Calculated properties

Task: estimate the r2SCAN result for NaCrSe [P4/nmm].
Answer: density 4.18 g/cm³, energy above competing phases 179 meV/atom, cohesive energy 3.10 eV/atom and states at Fermi level 0.03 per eV per atom